{"compound": "Si0.5Ge0.5(100)(2×1) surface with one chlorine atom bonded to each end of every dimer", "system": "surface Si atom (bonded to Si and 2 Ge, and to O of the adsorbate; 2.1 Å below the adsorbate-free surface's top heavy atom) beside reacted MoO2Cl2 (turned into Cl3MoO2 (with Cl from the slab, on Si)), adsorbate coverage of 0.82 per nm²", "method": "r2SCAN ΔSCF on r2SCAN+rVV10 geometries", "remark": "its lab check passed, but had no case like this; one random arrangement of the alloy; other products may be lower", "Si 2p3/2 binding energy (referenced to the vacuum level of the adsorbate-free surface, calibrated to one measured line) [eV]": 106.05, "E_B(Si 2p3/2) − E_B(substrate Si 2p3/2) [eV]": 0.74, "Si 2p3/2 BE shift from the substrate line (initial-state part only) [eV]": 0.49, "final-state relaxation term in BE(Si 2p3/2) − BE(substrate Si 2p3/2) [eV]": 0.25}